Within r2SCAN meta-GGA, a Ga atom (with a share of the trapped electrons; neighbours O at 1.90, 1.91, 1.92 and 2.32 Å; nearest metal Ga at 2.71 Å; 1.67 Å from the defect) at an O vacancy (charge 0; the missing O was bonded to 1 In, 2 Ga and 1 Zn; nearest metals Ga at 1.5 Å, Ga at 1.7 Å, Zn at 2.2 Å, In at 2.4 Å and Ga at 3.5 Å) in amorphous InGaZnO4 (remark: not checked against measurements; a learned potential made the glass; with the core hole its sign may differ) is found to have an initial-state Ga 1s core-level shift (CLS) from the mean Ga binding energy in the defect-free film of 0.49 eV and a ΔE_B(Ga 1s, initial state) with respect to the same site in the defect-free cell of 0.11 eV.